Computed values

diamond cubic Si (Fd-3m), Sc on Si's site, charge 0, spin 1/2, about Cs symmetry, nucleus: Si with 4 Si at 2.35 to 2.36 Å, 7.17 Å from the atom with the most spin, mean of 2 alike
functional: DD-PBE0 on HSE06 geometries
remark: sensitive to the k-mesh; the isotropic part lacks core polarization
Si-29 contact hyperfine constant: -2.89 MHz
²⁹Si anisotropic hyperfine parameter b (with A∥ = a + 2b): -1.29 MHz